First-principles data

1. gas-phase reaction Ru(chd)(CO)2 + SiH(OSiH3)3 → RuH(Si(OSiH3)3)(chd)(CO)2, second reactant: a molecular model of a hydride; surface modeled: silica; chd: 1,3-cyclohexadiene: PBE0-D3(BJ)//ωB97X-D3(BJ) (remark: not checked against measurements; the bond is only partly broken in the product) enthalpy of reaction at 298 K -125.9 kJ/mol